{"compound": "amorphous In-Ga oxide (In:Ga = 2:1)", "system": "In atom (bonded to 5 O; 3.55 Å from the defect) at an O vacancy (charge 0; the missing O was bonded to 2 In and 1 Ga; nearest metals In at 1.9 Å, In at 2.1 Å, Ga at 2.2 Å, In at 3.6 Å and In at 3.6 Å)", "method": "r²SCAN", "remark": "not checked against measurements; a learned potential made the glass; it may ionize in a larger cell; with the core hole its sign may differ", "In 1s BE shift (initial state only) vs. mean In BE of the defect-free film [eV]": 0.00, "initial-state In 1s core-level binding energy shift relative to the same atom in the defect-free structure [eV]": 0.02}
{"compound": "Nb2N", "space_group": "P-31m", "system": "manganese dopant on a niobium site (Mn_Nb), chemical potentials bounded by the elemental phases or spontaneous vacancy formation, competing compounds not considered", "method": "PBEsol on r2SCAN geometries", "remark": "not checked against measurements", "defect formation energy of dissolved Mn, Nb-rich chemical potentials, bulk Mn reference [eV]": 1.80, "defect formation energy of dissolved Mn, N-rich chemical potentials, bulk Mn reference [eV]": 0.19}
{"compound": "wurtzite AlN co-doped with 12.5% Mg and 12.5% Zr on the cation sublattice, with the dopants restricted to every other basal plane", "system": "Al36Mg6Zr6N48 cell at zero stress, uniform ferroelectric switching through the h-BN-like structure", "method": "r2SCAN+rVV10", "mean anion displacement relative to the cations [Å]": 1.166, "average effective charge carried by an anion during switching [e]": -2.95}
{"compound": "Cl diffusion along the coincidence interface of Rh(111) with β-Si3N4(0001)", "system": "matched at 25:3 surface cells, rotated by 30°, Si3N4 strained by 2% and 2%", "method": "RPBE", "remark": "the same calculation in r2SCAN missed its lab check; an idealized interface", "ΔE_seg (reference: most stable solute site in bulk Rh, negative = segregation favored) [eV]": -2.29}
{"compound": "gas-phase reaction HfI4 + H2O2 → Hf(OOH)I3 + HI", "method": "r2SCAN-D4//ωB97X-D3(BJ)", "remark": "the same calculation in ωB97M-V missed its lab check on transition metals' reaction enthalpies", "reaction enthalpy ΔH_r (298 K) [kJ mol⁻¹]": -23.3}
{"compound": "Zn replacing Hf near the interface of an amorphous HfO2 layer on amorphous InGaZn4O7", "system": "a-HfO2 side, 1.0 Å from interface 2, site with 7 O nearest neighbors", "method": "HSE06", "remark": "one site in one model; this method missed its lab check", "A_iso(17O) of the atom with the highest spin population, q = -1 [MHz]": -97.2}
{"compound": "zinc-blende GaAs", "space_group": "F-43m", "system": "S on As's site next to interstitial H, in its lowest form at each charge", "method": "r²SCAN", "lowest principal elastic dipole moment at charge 0 (positive sign: defect expands the lattice) [eV]": 0.4, "middle principal value of the elastic dipole tensor P_ij at q = 0 (positive = expands the crystal) [eV]": 0.4, "elastic dipole tensor, max. principal value (q = 0, > 0 for expansion) [eV]": 3.7}
{"compound": "amorphous indium gallium zinc oxide with an atomic ratio of In:Ga:Zn = 5:1:6", "system": "In atom (bonded to 6 O; 3.94 Å from the defect) at an O vacancy with one H 2.0 Å away (charge -1; as H on metal; the missing O was bonded to 1 In, 1 Ga and 1 Zn; the metals nearest to the vacant site are Zn at 1.6 Å, Ga at 1.7 Å, In at 2.3 Å, Zn at 3.4 Å and In at 3.4 Å)", "method": "r²SCAN", "remark": "such values missed their lab check, which had only other elements; a learned potential made the glass; it may ionize in a larger cell; metals trap two of the electrons, and in HSE06 such forms are almost never as stable as charge +1", "¹¹⁵In quadrupolar coupling constant C_Q [MHz]": 130, "EFG asymmetry parameter η": 0.52}
{"compound": "gaseous FeBr(CO)4", "system": "name: bromotetracarbonyliron", "method": "binary-encounter-Bethe (BEB) theory on G0W0 levels//ωB97X-D3(BJ)", "remark": "not checked against measurements", "electron-impact ionization rate constant (Maxwellian EEDF, T_e = 2 eV) [m³/s]": 5.6e-16, "electron-impact ionization rate constant (Maxwellian EEDF, T_e = 3 eV) [m³/s]": 3.9e-15, "electron-impact ionization rate constant (Maxwellian EEDF, T_e = 5 eV) [m³/s]": 2.3e-14, "electron-impact ionization rate constant (Maxwellian EEDF, T_e = 10 eV) [m³/s]": 1.2e-13}
{"compound": "CH2C(CH2)NH2 adsorbed on Al/Cu-terminated η2-CuAl(001) (axes b < c < a)", "method": "optB88-vdW//rev-vdW-DF2", "remark": "the same calculation in rev-vdW-DF2 missed its lab check", "formation energy taking CH4(g), NH3(g) and H2(g) as reference states [eV]": 1.63}
{"compound": "zinc-blende SiC", "system": "hydrogen in an interstitial position adjacent to hydrogen in an interstitial position (H_i–H_i), 3C polytype, charge 0, Cs symmetry, local vibrational mode: the 5th highest of 5, in a phonon gap", "method": "r²SCAN", "squared amplitude of the normalized mass-weighted eigenvector on a C atom 1.08 Å from the defect H": 0.43, "E_kin(atom)/E_kin(mode) for the defect H nearest to C": 0.12, "squared amplitude of the normalized mass-weighted eigenvector on a Si atom 1.47 Å from the defect H": 0.03}
{"compound": "aqueous cleavage of the Si-H bond of Si-H on the dimer of a nine-atom cage cut from Si(100) and capped with H (a cluster model of silicon) by water (helped by NH3)", "system": "3 added explicit waters, c(etchant) = 1 mol/L, along the associative path", "method": "PBE0-D3(BJ)/SMD//B3LYP-D4", "remark": "this method missed its lab check", "overall free-energy barrier ΔG‡ (25 °C, largest climb from the reactants or any earlier minimum) [kJ mol⁻¹]": 97.1, "log10 k (Eyring, per bond, k in s⁻¹, 25 °C, 1 M etchant)": -4.2}
{"compound": "InP", "system": "vacancy-assisted diffusion of substitutional nitrogen on phosphorus sites, path: the lowest for long-range travel, charge -1", "method": "r²SCAN", "remark": "a rival form or path lies close; this method missed its lab check", "lowest principal value of the migration dipole tensor, P_saddle − ⟨P_ground⟩ with the ground state averaged over its orientations (positive when it dilates the lattice) [eV]": -6.1, "ΔP_2 (ΔP_1 ≤ ΔP_2 ≤ ΔP_3), principal values of the saddle-point elastic dipole minus the orientation-averaged ground-state dipole, positive = expansive [eV]": 5.9, "highest principal value of the activation elastic dipole tensor (saddle point minus orientation-averaged ground state, positive for expansion) [eV]": 11.7}
{"compound": "vacuum-separated Hf0.5Zr0.5O2 (101) slab containing 6 cation planes and constructed from the tetragonal structure (space group P42/nmc)", "system": "hkl referred to a 3.6×3.6×5.2 Å cell, Hf/Zr alternating planes, clean surfaces, 2 Lu substituting Hf and 1 O vacancy per 45 Å², dopants in the topmost cation layer", "method": "r2SCAN+rVV10", "remark": "not checked against measurements; the doped film is only metastable", "E_sol, Lu from bixbyite Lu2O3, monoclinic HfO2 given off [eV per Lu]": -0.513, "doping-induced shift of the dopant-side vacuum level relative to the far-side vacuum level [eV]": -0.30}
{"compound": "zinc-blende GaP", "space_group": "F-43m", "system": "N on P's site next to a vacancy of Ga, in its lowest form at each charge", "method": "HSE06", "remark": "not checked against measurements", "transition level ε(-2/-3) measured from the VBM [eV]": 1.08, "shift per unit pressure of the (-2/-3) defect level measured from the valence band edge, E_T − E_V [meV/GPa]": -8, "shift per unit pressure of the (-2/-3) trap depth measured from the conduction band edge, E_C − E_T [meV/GPa]": -12}
{"compound": "amorphous indium gallium zinc oxide with an atomic ratio of In:Ga:Zn = 2:2:1", "system": "O atom (neighbours Ga at 1.86 Å (which has 5 O), Ga at 1.90 Å (5 O), Zn at 2.02 Å (5 O)), pristine, quenched model 5, 1 eV broadening, energies calibrated against the measured ZnO peak", "method": "r2SCAN with a full core hole", "remark": "not checked against measurements; a learned potential made the glass", "O K-edge absorption intensity at the top of peak 1 of 4 (as a cross section) [Mb]": 1.21, "maximum cross-section σ_max of O K-edge absorption peak 2 of 4 [Mb]": 0.83, "O K-edge absorption cross section at the 3rd of 4 peaks [Mb]": 0.61, "absolute height of the 4th of 4 oxygen K-edge XAS peaks [Mb]": 0.49}
{"compound": "PtF2 adsorbed on the Pt(111) surface", "method": "r2SCAN+rVV10//rev-vdW-DF2", "remark": "the same calculation in rev-vdW-DF2 missed its lab check", "adsorption energy ΔE_ads (exothermic negative) [eV]": -3.14, "formation energy w.r.t. Pt(s) + HF(g) + H2(g) [eV]": 1.51}
{"compound": "loss of one H atom from adsorbed (CH3)3CNH2 to the Mo(110) surface, leaving (CH3)3CNH* and H*, at a PF3 precoverage of 3.6 per nm²", "system": "A = 1.12 nm²", "method": "harmonic transition-state theory on RPBE//rev-vdW-DF2", "remark": "any barrier to entering the layer is left out; may be too fast, as any rise to the separated fragments isn't counted", "decadic logarithm of the reactive sticking coefficient at 300 °C in the absence of blocking by the layer": -11.7}
{"compound": "the reaction NH3* → NH2* + H* on Ru(10-15) precovered with 1.8 (EtCp) per nm²", "system": "1.69 nm² cell", "method": "RPBE//rev-vdW-DF2", "remark": "any barrier to entering the layer is left out", "transition-state energy relative to the gas-phase reactant [eV]": 0.68}
{"compound": "free-standing (101) slab of polar orthorhombic (Pca21) HfO2 with 8 cation layers", "system": "polar direction c, 36 Å² surface cell with 1 H⁺ attached to the negative face and 1 OH⁻ to the positive face", "method": "HSE06 on r2SCAN+rVV10 geometries", "remark": "not checked against measurements; the bare film is only metastable; sensitive to the arrangement of H", "IE shift vs. bare film (from bulk E_v, avg. of both faces) [eV]": -0.55}
{"compound": "additional O atom in a-Ti35Si22N43", "system": "one cell, deepest site, nearby atoms: Si 1.67 Å, Si 1.70 Å, Ti 2.27 Å, ZPE omitted", "method": "PBEsol on rescaled r2SCAN geometries", "remark": "not checked against measurements; a site's energy may be too low, if the glass itself settled; a cell of the glass isn't fully settled; a most stable site has a host atom moved to another place, and a lower one may have been missed; a learned potential made the glass", "lowest site solution energy per atom referenced to gaseous O2 in its triplet state [eV]": -4.85}
{"compound": "gaseous AlMe2(iPr-amd)", "system": "name: (N,N'-diisopropylacetamidinato)dimethylaluminium", "method": "binary-encounter-Bethe (BEB) theory on Hartree-Fock orbitals with an ωB97M-V threshold", "remark": "not checked against measurements", "electron-impact TICS at 50 eV [Å²]": 30.6, "electron-impact TICS at 70 eV [Å²]": 32.6, "electron-impact TICS at 100 eV [Å²]": 31.8, "electron-impact TICS at 200 eV [Å²]": 25.2, "electron-impact TICS at 500 eV [Å²]": 14.7, "electron-impact TICS at 1000 eV [Å²]": 8.90}
{"compound": "the aqueous oxidation of the Si-Ge bond of Si(GeH3)(OH)F-GeH3 (a cluster model of SiGe) by peracetic acid", "system": "3 further explicit waters, etchant at 1 mol/L, multistep oxidation", "method": "ωB97M-V/SMD//B3LYP-D4", "remark": "this method missed its lab check", "electronic energy of the pre-reaction complex with respect to the separated reactants [kJ mol⁻¹]": -42.0, "ΔE_el(separated reactants → TS1, Si–O formation + H transfer) [kJ mol⁻¹]": -12.4, "electronic energy of the intermediate (IM, adduct) relative to the separated-reactant asymptote [kJ mol⁻¹]": -26.0, "TS2 electronic energy relative to separated reactants (Ge-O forms, Si-Ge breaks, O-O breaks) [kJ mol⁻¹]": 1.8, "relative electronic energy of the product complex (separated reactants set to zero) [kJ mol⁻¹]": -530.1}
{"compound": "gaseous ReO2(OMe)", "system": "name: methoxodioxorhenium", "method": "binary-encounter-Bethe (BEB) theory on G0W0 levels//ωB97X-D3(BJ)", "remark": "not checked against measurements", "electron-impact TICS at 70 eV [Å²]": 12.3, "electron-impact TICS at 100 eV [Å²]": 12.4, "electron-impact TICS at 200 eV [Å²]": 10.4, "electron-impact TICS at 500 eV [Å²]": 6.42, "electron-impact TICS at 1000 eV [Å²]": 3.97}
{"compound": "β-Si3N4", "space_group": "P63/m", "system": "Pd on Si's site, charge -3, spin 1/2, about C1 symmetry, nucleus: Si with 4 N at 1.65 to 1.77 Å, 3.22 Å from the atom with the most spin", "method": "r2SCAN on HSE06 geometries", "remark": "the isotropic part lacks core polarization", "Si-29 contact hyperfine constant [MHz]": 8.23, "²⁹Si dipolar hyperfine coupling T (A∥ = a_iso + 2T) [MHz]": -1.24}
{"compound": "intermediate in the aqueous cleavage of the Si-Si bond of Si(SiH3)F2-SiH3 (a cluster model of silicon) by OH⁻", "system": "4 further explicit waters, etchant at 1 mol/L, associative path; at this point: adduct", "method": "ωB97M-V/SMD//B3LYP-D4", "Si-Si Wiberg bond order (bond to the leaving group)": 0.90, "IAO-derived charge of the silicon center [e]": 1.19, "q_IAO(leaving Si) [e]": 0.28, "bond order (Wiberg) of the new Si–O linkage": 0.70}
{"compound": "amorphous In-Zn oxide (In:Zn = 1:2)", "system": "O atom (of a hydroxyl; neighbours Zn at 1.92 Å (which has 4 O), Zn at 2.02 Å (4 O), In at 2.34 Å (6 O); H at 1.031 Å; 1.03 Å from the defect) at interstitial H (charge +1; as a hydroxyl; nearest metals Zn at 2.3 Å, Zn at 2.4 Å, Zn at 2.5 Å, In at 2.6 Å and Zn at 2.7 Å), 1 eV broadening, energy scale calibrated to ZnO's measured peak", "method": "LAK with a full core hole on r2SCAN geometries", "remark": "not checked against measurements; a learned potential made the glass; includes a lasting rearrangement of the glass", "O K-edge absorption intensity at the top of peak 1 of 2 (as a cross section) [Mb]": 0.98, "maximum cross-section σ_max of O K-edge absorption peak 2 of 2 [Mb]": 1.24}
{"compound": "rhombohedral LaAlO3", "system": "copper in an interstitial position (Cu_i)", "method": "DD-RSH-CAM", "remark": "a lower state may be missing; less sure for a partly filled d or f shell; r2SCAN misplaces the host's 4f levels; the host's gap may be too wide; a less sure level; this method missed its lab check", "transition level ε(+1/0) measured from the VBM [eV]": 5.86, "transition level ε(+1/0) measured down from the CBM [eV]": 0.56}
{"compound": "W(110) (clean surface)", "system": "surface W atom (bonded to 10 W, and to Ta of the adsorbate; 0.1 Å below the adsorbate-free surface's top heavy atom) beside intact adsorbed TaCl5, adsorbed at a surface density of 0.88 × 10¹⁴ per cm²", "method": "r2SCAN on r2SCAN+rVV10 geometries", "remark": "partly dissociated, with a bond stretched by over 18%; at best metastable, as a reacted form is lower", "ground-state Bader charge of W [e]": -0.15, "Bader charge of W with the core hole (hole charge included) [e]": -0.77}
{"compound": "amorphous In-Zn mixed oxide with a molar In-to-Zn ratio of 1:5", "system": "O atom (bonded to 1 In and 3 Zn at 2.01 to 2.19 Å), quenched, defect-free, sample ID 4", "method": "HSE06 on r2SCAN geometries", "remark": "such values missed their lab check; a learned potential made the glass", "C_Q(¹⁷O) [MHz]": -4.36}
{"compound": "amorphous In-Ga mixed oxide with a molar In-to-Ga ratio of 1:5", "system": "O atom (neighbours Ga at 1.89 Å (which has 4 O), Ga at 1.95 Å (5 O), Ga at 2.13 Å (5 O), In at 2.64 Å (6 O); 1.8 Å from the defect) at an O vacancy (charge +2; the missing O was bonded to 3 Ga; nearest metals Ga at 1.9 Å, Ga at 1.9 Å, Ga at 2.0 Å, Ga at 3.5 Å and Ga at 3.6 Å)", "method": "LAK with a full core hole on r2SCAN geometries", "remark": "such values missed their lab check; a learned potential made the glass", "O K-edge onset energy relative to that of the same atom in the defect-free cell [eV]": 0.03, "E_centroid(with defect) − E_centroid(without defect) for the same atom's O K-edge absorption [eV]": -0.48}
{"compound": "the gas-phase ligand exchange SnCl2 + SiH(CH3)3 → SnHCl + SiCl(CH3)3", "method": "ωB97M-V//ωB97X-D3(BJ)", "remark": "not checked against measurements", "activation enthalpy at 298 K relative to the separated reactants on the singlet surface [kJ mol⁻¹]": 60.2}